Calculated properties

compound; symmetry; method; remark; result
Ba3Bi2CaO9; P-3m1; r2SCAN shifted to the HSE06 gap; -; "refractive index at long wavelengths 2.16; electronic permittivity 4.67; refractive index at 589 nm 2.38; birefringence at long wavelengths 0.022; birefringence at 589 nm 0.026; onset of direct absorption at 1 per μm 1.88 eV"
C1b AgAsMg; -; r²SCAN; -; "interband ε2 (3 eV) 6.7; interband ε2 (5 eV) 14"
Bi14O24W; I4/m; r²SCAN; -; energy of formation -1.29 eV/atom
Ir7La3Rh2; R-3m; r²SCAN; -; "permittivity at 633 nm (ε1) -6.2; permittivity at 633 nm (ε2) 35"
Al2NiV; P4/mmm; r²SCAN; -; "colour CIELAB (L*) 81; colour CIELAB (a*) -4; colour CIELAB (b*) 6; colour CIELAB (C*) 7"
Ge7Zr10; P-31m; r²SCAN; metallic, and in good metals electrons carry most of the heat; "electronic thermal conductivity by Wiedemann Franz at 300 K 11 W/(m K); bulk over shear modulus 1.68; longitudinal sound speed 5.73 km/s; transverse sound speed 3.31 km/s; mean sound speed 3.67 km/s; Debye temperature 406 K; minimum lattice thermal conductivity 0.95 W/(m K)"
BaFeO6Rh; P312; r2SCAN+U; -; "electron density of states mass 27 m_e; effective density of conduction states at 300 K 3.4e+21 per cm³; distance to the next conduction band of its spin 0.00 eV; hole mass 19 m_e; hole density of states mass 15 m_e; effective density of valence states at 300 K 1.5e+21 per cm³"
ScHf3Fe4; R-3m; r²SCAN; -; net moment 0.00 μB/atom
Ca2GeSe4; Pnma; r2SCAN+rVV10; -; "energy above hull 20 meV/atom; cohesive energy 4.20 eV/atom; density 3.89 g/cm³"
C3H12Li2N6O7S; C2/c; r2SCAN+rVV10; -; "quadrupole coupling size (S) 0.259 MHz; highest NQR line (S) 0.147 MHz"
Ca4H12Rh3; Im-3m; r²SCAN; -; "absorption of a small sphere in water (400 to 700 nm) 39 μm²/μm³; absorption of a small sphere in water (700 to 1350 nm) 14 μm²/μm³"
UO2(O2)·4H2O; C2/c; r2SCAN+rVV10; -; "field gradient Vzz (U) 96.0 ×10²¹ V/m²; field gradient's asymmetry (U) 0.04"
Al3PdTa2; P63/mmc; r²SCAN; -; "interband ε2 (3 eV) 14; interband ε2 (5 eV) 9.6"
NaBa3Pu2O9; Cm; r²SCAN; -; "hole mass (along b) 11 m_e; hole mass (at 21° from [101]) 42 m_e"
Ag2ZrTe3; C2/m; r2SCAN+rVV10; -; "electron mass (along b) 0.48 m_e; electron mass (at 13° from [101]) 1.4 m_e; electron mass (at 30° from c) 9.0 m_e"
La2PPd6; R-3m; r²SCAN; -; "absorption of a small sphere in water (400 to 700 nm) 15 μm²/μm³; absorption of a small sphere in water (700 to 1350 nm) 7.4 μm²/μm³"